Task: estimate the r2SCAN+rVV10 result for SnGeSe4 (space group P-3m1) (+2.4% uniaxial strain along [0001], other dimensions held).
Answer: calculated smallest direct gap 0.677 eV

Task: estimate the GGA-PBEsol result for Li2Ag3 (space group I4/mmm) (+2.4% biaxial strain parallel to (001)).
Answer: lattice constant a 3.288 Å, lattice constant c 14.56 Å, density 7.116 g/cm³, mean distance to the nearest neighbour 2.711 Å, shortest distance from Li to its first shell of neighbours 2.699 Å and longest distance from Li to its first shell of neighbours 3.288 Å

Task: estimate the GGA-PBE result for MnFeSn (space group P63/mmc).
Answer: magnetic moment 1.4 μB/atom

Q: What does GGA-PBEsol give for LaYAl2O6 (space group I-42m) (-1.5% biaxial strain parallel to (001))?
A: The volume is 10 Å³/atom.

Task: estimate the SevenNet-0 (machine-learned potential) result for Ga4PAsSb2 (space group Cm).
Answer: volume 26 Å³/atom

Q: What does PET-MAD-S 1.6 (machine-learned potential) give for CdBi2 (space group I4122)?
A: The volume is 35 Å³/atom.

Task: estimate the PBE0@PBE result for a nanosheet of ordered In0.5Ga0.5Te.
Answer: calculated band gap 2.6 eV

Q: What does GGA-PBE give for CaCu5-type lanthanum pentanickel (space group P6/mmm) (-0.8% biaxial strain parallel to (0001))?
A: The density of states within about 0.2 eV of the Fermi level is 0.950 states/eV per atom, the spin polarisation near the Fermi level is -29.84 % and the largest spin moment on one atom is 0.325 μB.

Q: What does PET-OMat-S (machine-learned potential) give for CaZnSn2 (space group P4/mmm)?
A: The bulk modulus is 43 GPa.

Q: What does mBJ give for BaNCTeCl (space group P2_1/m) (+1.2% biaxial strain parallel to (100))?
A: The calculated band gap is 3.4 eV.

Task: estimate the GGA-PBE result for ordered Mg0.2Cd0.8O (space group R3m).
Answer: calculated band gap 0.0 eV

Q: What does GGA-PBE give for a nanosheet of InI3 (indium triiodide) (remark: doubtful)?
A: The hole mass (harmonic mean over directions) is 0.707 m_e.